formula  space group  method  result
LiKN$_{2}$H$_{4}$S$_{2}$O$_{6}$  P2$_{1}$, monoclinic  r²SCAN shifted to the HSE06 gap  refractive index at long wavelengths 1.53; electronic permittivity 2.35; refractive index at 589 nm 1.54; birefringence at long wavelengths 0.007; birefringence at 589 nm 0.008; Abbe number 80
Pd$_{3}$Sc$_{2}$Si  P6$_{3}$/mmc, hexagonal  DFT-r2SCAN  plasma frequency 3.10 eV; rms Fermi velocity 3.61 ×10⁵ m/s; resistivity times mean free path 20.4 ×10⁻¹⁶ Ω m²; lowest plasma frequency 2.39 eV; highest plasma frequency 4.17 eV; resistivity times mean free path along best axis 13.7 ×10⁻¹⁶ Ω m²